Formula & Space group & System & Theory & Remark & Formation energy per atom [eV per atom] & observed \\
\hline
C$_{14}$H$_{24}$Pb$_2$ & C2/m, no. 12 & - & r²SCAN+D3(BJ) & - & 0.03 & - \\
ordered Hf$_{0.25}$Zr$_{0.75}$O$_2$ & C222, no. 21 & - & r²SCAN & - & -3.79 & - \\
InGa$_3$Al$_4$As$_8$ & C2, no. 5 & - & PET-MAD-S 1.6 (machine-learned potential) & - & -0.51 & - \\
LiCrS$_2$ & C2/m, no. 12 & - & PBEsol & - & -1.04 & - \\
ZrNbS$_4$ & P2/m, no. 10 & - & HSE06+D3(BJ) & - & -1.49 & - \\
UPtGa & P-62m & - & GAM & doubtful & -0.80 & - \\
Ca$_6$Tl$_2$O & Fm$\bar{3}$m, no. 225 & - & HSE06 & - & -0.87 & - \\
V2WO8 & P1 & P1 order with 75% unlike pairs & r²SCAN & - & -2.40 & - \\
Ta$_3$NbSn$_2$Se$_{12}$ & P1, no. 1 & - & r²SCAN & doubtful: it includes the strain energy of another functional's geometry & -0.62 & - \\
Ta$_2$P & I4/mcm, no. 140 & - & LDA & doubtful: it includes the strain energy of another functional's geometry & -0.67 & - \\
Ti$_3$WCo$_2$Ge$_3$ & Amm2, no. 38 & - & HSE06 & - & -0.42 & - \\
MoCo$_2$NiSi$_5$ & Cm, no. 8 & - & r²SCAN & - & -0.35 & - \\
MnBiO3 & Pm-3m & - & LDA & doubtful: it includes the strain energy of another functional's geometry & -1.67 & - \\
1T-SnSe$_2$ & P$\bar{3}$m1, no. 164 & - & LDA & doubtful: it relaxed to a cell whose proportions differ from the given one's by over 8% & -0.35 & formation enthalpy -124.7 kJ/mol (298 K) \\
CaHfS3 & R-3 & - & MACE-MPA-0 (machine-learned potential) & - & -1.77 & - \\
MoCo$_3$Si$_5$ & I$\bar{4}$m2, no. 119 & - & HSE06 & - & -0.25 & - \\
CaIn3 & Pm-3m & - & PBEsol & - & -0.36 & - \\
SnMo$_2$S$_5$Te & P3m1, no. 156 & - & RPA@r²SCAN & - & -0.58 & - \\
Pt$_{12}$AlSi$_3$ & P4/mmm, no. 123 & - & r²SCAN & - & -0.43 & - \\
Ag$_3$TlGa$_2$Se$_6$ & C2/m, no. 12 & - & r²SCAN & - & -0.30 & - \\
CrPd$_5$Te & P4/mmm, no. 123 & - & MACE-MPA-0 (machine-learned potential) & - & -0.15 & - \\
TlInF2 & Amm2 & - & optB88-vdW & - & -1.89 & - \\
PdNiSn$_4$ & P4/mmm, no. 123 & - & HSE06 & doubtful: it includes the strain energy of another functional's geometry & -0.32 & - \\
AgAu$_2$Sn & Cmc2$_1$, no. 36 & - & WC & - & -0.01 & - \\